compound; space group; method; result
PtSrZn2; R-3m, #166; r2SCAN meta-GGA; Fermi-level DOS including spin-orbit effects 0.45 per eV per atom
tetragonal perovskite Br2CsIPb; P4/mbm, #127; r2SCAN+rVV10; "Vzz at the I nucleus 29.2 ×10²¹ V/m²; electric field gradient asymmetry η at the iodine nucleus 0.00; magnitude of the I quadrupole coupling constant 486 MHz; highest pure quadrupole resonance frequency of iodine 146 MHz; Vzz at the Br nucleus 18.6 ×10²¹ V/m²; electric field gradient asymmetry η at the bromine nucleus 0.08"
Zr8Co2Pd; C2/m; r2SCAN meta-GGA; "minimum zirconium–cobalt bond distance d_min 2.37 Å; minimum zirconium–palladium bond distance d_min 2.79 Å"
tavorite-type FFeNaO4S; -; r2SCAN+U; "average volume of sodium atoms by Bader partitioning 8.7 Å3; average volume of iron atoms by Bader partitioning 9.6 Å3; average volume of sulfur atoms by Bader partitioning 3.5 Å3; average volume of oxygen atoms by Bader partitioning 15.2 Å3; average volume of fluorine atoms by Bader partitioning 13.2 Å3"